Calculated properties

Formula; Space group; Functional; Result
Sc4SbTe3; I4/mmm; r2SCAN+rVV10; "unscreened Drude plasma energy 4.14 eV; minimum unscreened ħω_p over polarizations 2.82 eV; lowest plasmon frequency 16.58 eV; total solar absorptance of an opaque surface 57 %; visible light transmittance of a 10 nm film 56 %; energy width ΔE of the hyperbolic window 0.00 eV"
ScHfZn4; Pmmm; r²SCAN; "unscreened Drude plasma energy 4.76 eV; minimum unscreened ħω_p over polarizations 3.98 eV; lowest plasmon frequency 14.89 eV; LSPR quality factor −ε′/ε″ (λ = 633 nm) 0.36; total solar absorptance of an opaque surface 43 %; visible light transmittance of a 10 nm film 38 %"
Ti4Bi2P; I4/mcm; r²SCAN; "unscreened Drude plasma energy 2.31 eV; minimum unscreened ħω_p over polarizations 1.96 eV; lowest plasmon frequency 17.95 eV; total solar absorptance of an opaque surface 47 %; visible light transmittance of a 10 nm film 26 %; energy width ΔE of the hyperbolic window 0.00 eV"
TaSb; P4/nmm; r2SCAN+rVV10; "unscreened Drude plasma energy 3.61 eV; minimum unscreened ħω_p over polarizations 3.05 eV; lowest plasmon frequency 19.14 eV; total solar absorptance of an opaque surface 43 %; visible light transmittance of a 10 nm film 17 %; energy width ΔE of the hyperbolic window 0.00 eV"
ZrAl2Si; I4/mmm; r²SCAN; "unscreened Drude plasma energy 4.84 eV; minimum unscreened ħω_p over polarizations 4.50 eV; lowest plasmon frequency 17.42 eV; total solar absorptance of an opaque surface 43 %; visible light transmittance of a 10 nm film 15 %; energy width ΔE of the hyperbolic window 0.00 eV"
VNiPt; Imm2; r²SCAN; "unscreened Drude plasma energy 5.02 eV; minimum unscreened ħω_p over polarizations 2.93 eV; lowest plasmon frequency 12.18 eV; total solar absorptance of an opaque surface 36 %; visible light transmittance of a 10 nm film 9 %; energy width ΔE of the hyperbolic window 0.00 eV"
MgRh2Al; Fm-3m; r²SCAN; "unscreened Drude plasma energy 6.28 eV; lowest plasmon frequency 18.51 eV; LSPR quality factor −ε′/ε″ (λ = 633 nm) 0.23; total solar absorptance of an opaque surface 39 %; visible light transmittance of a 10 nm film 31 %; average interband dielectric loss factor ε″ over the 800–2500 nm band 16"
Sc8As3SeS4; R-3m; r²SCAN; "unscreened Drude plasma energy 4.22 eV; lowest plasmon frequency 18.57 eV; total solar absorptance of an opaque surface 52 %; visible light transmittance of a 10 nm film 60 %; energy width ΔE of the hyperbolic window 0.00 eV; average interband dielectric loss factor ε″ over the 800–2500 nm band 7.5"
NbNiPt2; Pmmn; r²SCAN; "unscreened Drude plasma energy 3.88 eV; minimum unscreened ħω_p over polarizations 2.78 eV; lowest plasmon frequency 13.54 eV; total solar absorptance of an opaque surface 41 %; visible light transmittance of a 10 nm film 12 %; energy width ΔE of the hyperbolic window 0.00 eV"
Y6Ge2SiSe3; C2/m; r2SCAN+rVV10; "unscreened Drude plasma energy 2.16 eV; minimum unscreened ħω_p over polarizations 1.93 eV; lowest plasmon frequency 15.68 eV; total solar absorptance of an opaque surface 61 %; visible light transmittance of a 10 nm film 44 %; energy width ΔE of the hyperbolic window 0.00 eV"
ZrAg9; C2/m; r²SCAN; "unscreened Drude plasma energy 4.19 eV; minimum unscreened ħω_p over polarizations 3.68 eV; lowest plasmon frequency 8.64 eV; LSPR quality factor −ε′/ε″ (λ = 633 nm) 0.31; total solar absorptance of an opaque surface 35 %; visible light transmittance of a 10 nm film 20 %"
NdCdTl; P63/mmc; r²SCAN; "unscreened Drude plasma energy 3.51 eV; lowest plasmon frequency 10.55 eV; total solar absorptance of an opaque surface 45 %; visible light transmittance of a 10 nm film 24 %; energy width ΔE of the hyperbolic window 0.00 eV; average interband dielectric loss factor ε″ over the 800–2500 nm band 31"
YCu2Si2; I4/mmm; r²SCAN; "unscreened Drude plasma energy 5.07 eV; lowest plasmon frequency 16.62 eV; total solar absorptance of an opaque surface 46 %; visible light transmittance of a 10 nm film 28 %; energy width ΔE of the hyperbolic window 0.00 eV; average interband dielectric loss factor ε″ over the 800–2500 nm band 19"
MgMnAu2; P4/mmm; r²SCAN; "unscreened Drude plasma energy 7.46 eV; minimum unscreened ħω_p over polarizations 7.34 eV; LSPR quality factor −ε′/ε″ (λ = 633 nm) 0.85; total solar absorptance of an opaque surface 24 %; visible light transmittance of a 10 nm film 29 %; energy width ΔE of the hyperbolic window 0.00 eV"
VCoGa; P63/mmc; r²SCAN; "unscreened Drude plasma energy 3.50 eV; minimum unscreened ħω_p over polarizations 3.41 eV; lowest plasmon frequency 19.50 eV; LSPR quality factor −ε′/ε″ (λ = 633 nm) 0.48; total solar absorptance of an opaque surface 38 %; visible light transmittance of a 10 nm film 26 %"
Cu8SnS8; P-4m2; r²SCAN; "unscreened Drude plasma energy 2.84 eV; minimum unscreened ħω_p over polarizations 2.52 eV; lowest plasmon frequency 1.69 eV; optical transparency window width ΔE above the plasmon 0.00 eV; total solar absorptance of an opaque surface 58 %; visible light transmittance of a 10 nm film 77 %"
Zr4AlAs; P4/mcc; r²SCAN; "unscreened Drude plasma energy 3.08 eV; minimum unscreened ħω_p over polarizations 2.64 eV; lowest plasmon frequency 17.19 eV; total solar absorptance of an opaque surface 43 %; visible light transmittance of a 10 nm film 22 %; energy width ΔE of the hyperbolic window 0.00 eV"
La4SeBr5; C2/m; r2SCAN+rVV10; "unscreened Drude plasma energy 1.72 eV; minimum unscreened ħω_p over polarizations 0.56 eV; lowest plasmon frequency 2.94 eV; optical transparency window width ΔE above the plasmon 0.00 eV; LSPR quality factor −ε′/ε″ (λ = 633 nm) 0.24; total solar absorptance of an opaque surface 58 %"
Sr4Mg3Pd2; C2/m; r²SCAN; "unscreened Drude plasma energy 3.21 eV; minimum unscreened ħω_p over polarizations 3.02 eV; lowest plasmon frequency 8.07 eV; LSPR quality factor −ε′/ε″ (λ = 633 nm) 1.1; total solar absorptance of an opaque surface 33 %; visible light transmittance of a 10 nm film 49 %"
Hf3Pt12In; P4/mmm; r²SCAN; "unscreened Drude plasma energy 2.80 eV; minimum unscreened ħω_p over polarizations 2.74 eV; lowest plasmon frequency 13.31 eV; total solar absorptance of an opaque surface 44 %; visible light transmittance of a 10 nm film 13 %; energy width ΔE of the hyperbolic window 0.00 eV"
Ca2Rh4ZnAs3; P-4m2; r²SCAN; "unscreened Drude plasma energy 3.68 eV; minimum unscreened ħω_p over polarizations 3.55 eV; lowest plasmon frequency 15.20 eV; LSPR quality factor −ε′/ε″ (λ = 633 nm) 0.24; total solar absorptance of an opaque surface 42 %; visible light transmittance of a 10 nm film 30 %"
C18H16IS8; P-1; r2SCAN+rVV10; "unscreened Drude plasma energy 0.82 eV; minimum unscreened ħω_p over polarizations 0.05 eV; lowest plasmon frequency 0.62 eV; optical transparency window width ΔE above the plasmon 1.95 eV; total solar absorptance of an opaque surface 86 %; visible light transmittance of a 10 nm film 82 %"
Sr3Pd4In2; C2/m; r²SCAN; "unscreened Drude plasma energy 4.27 eV; minimum unscreened ħω_p over polarizations 2.65 eV; lowest plasmon frequency 6.54 eV; LSPR quality factor −ε′/ε″ (λ = 633 nm) 0.65; total solar absorptance of an opaque surface 37 %; visible light transmittance of a 10 nm film 47 %"
LuCd2; P6/mmm; r²SCAN; "unscreened Drude plasma energy 6.08 eV; minimum unscreened ħω_p over polarizations 5.41 eV; lowest plasmon frequency 5.21 eV; LSPR quality factor −ε′/ε″ (λ = 633 nm) 0.68; total solar absorptance of an opaque surface 37 %; visible light transmittance of a 10 nm film 42 %"
Hf2RuRh; Pmma; r²SCAN; "unscreened Drude plasma energy 5.11 eV; minimum unscreened ħω_p over polarizations 4.85 eV; lowest plasmon frequency 12.43 eV; total solar absorptance of an opaque surface 45 %; visible light transmittance of a 10 nm film 34 %; energy width ΔE of the hyperbolic window 0.00 eV"
Nb4SnC2Bi; P-6m2; r²SCAN; "unscreened Drude plasma energy 4.98 eV; minimum unscreened ħω_p over polarizations 3.89 eV; lowest plasmon frequency 18.49 eV; LSPR quality factor −ε′/ε″ (λ = 633 nm) 0.15; total solar absorptance of an opaque surface 40 %; visible light transmittance of a 10 nm film 24 %"
SrScPt2In; I-4m2; r²SCAN; "unscreened Drude plasma energy 4.02 eV; lowest plasmon frequency 11.95 eV; total solar absorptance of an opaque surface 48 %; visible light transmittance of a 10 nm film 37 %; energy width ΔE of the hyperbolic window 0.00 eV; average interband dielectric loss factor ε″ over the 800–2500 nm band 22"
Mn2NiSi; I-4m2; r²SCAN; "unscreened Drude plasma energy 2.92 eV; minimum unscreened ħω_p over polarizations 2.77 eV; lowest plasmon frequency 18.48 eV; total solar absorptance of an opaque surface 46 %; visible light transmittance of a 10 nm film 22 %; energy width ΔE of the hyperbolic window 0.00 eV"
Mg4Pt15Sn; P4/mmm; r²SCAN; "unscreened Drude plasma energy 4.42 eV; minimum unscreened ħω_p over polarizations 3.34 eV; lowest plasmon frequency 19.65 eV; LSPR quality factor −ε′/ε″ (λ = 633 nm) 0.21; total solar absorptance of an opaque surface 34 %; visible light transmittance of a 10 nm film 15 %"
Ca5Rh19P12; P-62m; r²SCAN; "unscreened Drude plasma energy 1.40 eV; minimum unscreened ħω_p over polarizations 0.94 eV; total solar absorptance of an opaque surface 47 %; visible light transmittance of a 10 nm film 22 %; average interband dielectric loss factor ε″ over the 800–2500 nm band 33"
MgAu4; I4/m; r²SCAN; "unscreened Drude plasma energy 7.76 eV; minimum unscreened ħω_p over polarizations 7.63 eV; LSPR quality factor −ε′/ε″ (λ = 633 nm) 1.8; total solar absorptance of an opaque surface 23 %; visible light transmittance of a 10 nm film 42 %; energy width ΔE of the hyperbolic window 0.00 eV"
CaAgGa2Al; I-4m2; r²SCAN; "unscreened Drude plasma energy 5.47 eV; minimum unscreened ħω_p over polarizations 5.33 eV; lowest plasmon frequency 13.36 eV; total solar absorptance of an opaque surface 43 %; visible light transmittance of a 10 nm film 23 %; energy width ΔE of the hyperbolic window 0.00 eV"